## crystalline TaAlC2 on amorphous Al2O3 with 7 O/nm² between them
r2SCAN with HSE06 band edges results
remark: a learned potential made the glass; doubtful
Schottky barrier to the valence band: 4.305 eV

## AlGaAs2(001)/Zr2Rh interface
r2SCAN with HSE06 band edges results
remark: this method failed its lab check
Schottky barrier to the conduction band: 0.89 eV
Schottky barrier to the valence band: 0.85 eV

## perovskite YScO3(100)/bcc Mo(110) junction
r2SCAN+rVV10 results
remark: this method missed its lab check
film's static dielectric constant along the surface normal: 20.2

## BaHfxSn1−xO3 (x = 0.25)/BaSnO3 heterojunction grown on BaHf0.25Sn0.75O3(001)
a dielectric-dependent hybrid with spin–orbit coupling results
remark: this method failed a lab check: barrier for electrons
ΔEc (BaSnO3 relative to BaHf0.25Sn0.75O3): -1.530 eV

## P42/mnm MgSb2O6(100) on P42/mnm SnO2(100)
r2SCAN+rVV10 results
work of separation (WoS): 3.30 J m-2
shortest interatomic distance across the interface: 2.00 Å
interface dipole: 0.00 eV

## tetragonal CuGaTe2(110)/cubic InAs(110) junction
r2SCAN+rVV10 with HSE06 band edges results
remark: this method missed its lab check
ΔEc (CuGaTe2 relative to InAs): 1.12 eV

## I41/amd Sn(110) on Cmce LaOS(111)
r2SCAN+rVV10 results
shortest interatomic distance across the interface: 2.68 Å
interface dipole: 1.23 eV

## P6/mmm ThNi2(0001) on P-3m1 Mg3Sb2(10-11)
r2SCAN+rVV10 results
remark: this method failed a lab check: work of separation
work of separation (WoS): 2.17 J m-2

## tetragonal HfO2(100)/orthorhombic MoO3(100) junction
r2SCAN+rVV10 with HSE06 band edges results
ΔEv (HfO2 relative to MoO3): 1.78 eV
ΔEc (HfO2 relative to MoO3): 4.88 eV

## Ni(001)/Y2O3(110) interface
r2SCAN+rVV10 results
remark: this method failed a lab check: a work of adhesion's change between two substrates
interfacial cleavage energy: 1.66 J m-2
W_adh (upper limit 2 × metal surface energy): 1.66 J m-2
contact angle: 115 deg

## ZnO(0001)/ScNi2 interface
DFT-r2SCAN results
γ_int: -2.98 J m-2

## Cu(110)–GaSe monolayer interface
r2SCAN+rVV10 with HSE06 band edges results
remark: this method failed a lab check: a barrier's change between two contacts, against spectra
Schottky barrier to the conduction band: 0.663 eV
Schottky barrier to the valence band: 2.325 eV